Calculated properties

- reaction Hf(N(CH3)2)Cp(NH)* + H* → HfCp(NH)* + HN(CH3)2* on Hf/N-terminated HfN(100): harmonic transition-state theory on r2SCAN+rVV10//rev-vdW-DF2 (remark: the same calculation in rev-vdW-DF2 missed its lab check on barriers) log10 of the reverse rate constant in s⁻¹ at 300 °C, per site at unit coverages 8.2